Computed values

compound  system  theory  remark  average first-shell distance around tellurium [angstrom]  displacement of the Te atom from its ideal lattice site [angstrom]  average distance from the original host atom to its nearest neighbors before substitution [angstrom]
InSb (F-43m) with Te replacing 1.56% of the Sb atoms (2.3×10²⁰ cm⁻³)  periodically repeated neutral dopants, r2SCAN+rVV10 lattice constants of the pristine host, site symmetry -43m  DFT-r2SCAN  not checked against measurements  2.936  0.00  2.824